Simulation summary

formula; symmetry; functional; ΔHf [eV per atom]
Fe-Pd-Au compound FePd₂Au; I4/mmm, no. 139; r²SCAN; -0.14